{"compound": "rhombohedral Ga7P6As", "space_group": "R3m", "system": "neutral Cu interstitial defect (Cu_i), 42-atom cell, from the pure elements", "method": "r2SCAN+SOC", "remark": "doubtful: it includes the strain energy of another functional's geometry", "E_form [eV]": 2.39}
{"compound": "orthorhombic Pb3Sn2SeTe4(100) surface", "space_group": "Imm2", "system": "8.9 Å film", "method": "HISS", "calculated minimum direct energy gap [eV]": 1.081}
{"compound": "rhombohedral Al7P2AsSb4", "space_group": "R3m", "system": "Sn-for-Sb substitution (SnSb) (site 1 of 4), 1 in 16", "method": "HSE06 hybrid DFT", "remark": "doubtful: it includes the strain energy of another functional's geometry", "substitutional energy [eV]": 1.34}
{"compound": "CuMoO4", "space_group": "Cmcm", "method": "GGA-PBEsol", "elastic-constant Debye temperature TD [K]": 366.8}
{"compound": "hexagonal PuNi5", "space_group": "P6/mmm", "system": "Co-for-Ni substitution (CoNi) (6-fold site), 1 in 30", "method": "GGA-PBEsol", "remark": "doubtful", "unit-cell edge length a [angstrom]": 4.799, "lattice parameter c [angstrom]": 3.901, "mean distance between the dopant and its 6 nearest neighbours [angstrom]": 2.388, "atomic volume change ΔΩ/Ω0 [%]": -0.078}
{"compound": "orthorhombic WSSe", "space_group": "Pmma", "system": "nanosheet, 4 layers", "method": "TASK", "ionization energy [eV]": 5.01}
{"compound": "orthorhombic Ti3AgCu4", "space_group": "Pmm2", "system": "Au-for-Ag substitution (AuAg), 1 in 4", "method": "GGA-PBEsol", "substitutional energy [eV]": -0.75}
{"compound": "Cd3Hg3SeTe5", "space_group": "P3m1", "system": "neutral Se interstitial, 36-atom cell, from the pure elements", "method": "r2SCAN meta-GGA", "E_form [eV]": 0.59}
{"compound": "monoclinic Hf2NbTe6", "space_group": "C2/m", "method": "HSE06+D3(BJ)", "density of states within about 0.4 eV of the Fermi energy [states/eV per atom]": 0.379}
{"compound": "tetragonal Rh5CuAl4(110) surface", "space_group": "P4/mmm", "system": "4.2 Å film", "method": "HISS", "density of states within about 0.2 eV of the Fermi energy [states/eV per atom]": 0.358}
{"compound": "L10 NiPt", "system": "Cd-for-Pt substitution (CdPt), 6.25% Cd", "method": "GGA-PBEsol", "unit-cell edge length a [angstrom]": 2.691, "lattice parameter c [angstrom]": 3.567, "mean distance between the dopant and its 12 nearest neighbours [angstrom]": 2.670, "atomic volume change ΔΩ/Ω0 [%]": 0.681}
{"compound": "monoclinic ordered Cd0.8Hg0.2Se0.2Te0.8(010) surface", "space_group": "Cm", "system": "4.5 Å film", "method": "TM", "electron affinity (EA) [eV]": 3.45}
{"compound": "monoclinic Al3PAs2", "space_group": "Pm", "method": "M06-SX", "calculated largest spacing between adjacent energy levels near the Fermi level [eV]": 2.152, "calculated energy gap between occupied and unoccupied states [eV]": 2.152}
{"compound": "tetragonal TlCuSe", "space_group": "P4/nmm", "system": "nanosheet, 1 layer", "method": "HSE12s", "calculated minimum direct energy gap [eV]": 1.548}
{"compound": "tetragonal Mg5AgSn4", "space_group": "P4/mmm", "method": "PET-OMAD-S (machine-learned potential)", "remark": "without LO-TO splitting", "maximum zone-center phonon frequency (no LO-TO splitting) [cm⁻¹]": 218}
{"compound": "Cs2Tl3Br5", "space_group": "C2/m", "system": "In substituting for Tl (6-fold site), 1 in 9", "method": "DD-PBE0", "calculated largest spacing between adjacent energy levels near the Fermi level [eV]": 4.370, "calculated energy gap between occupied and unoccupied states [eV]": 4.370}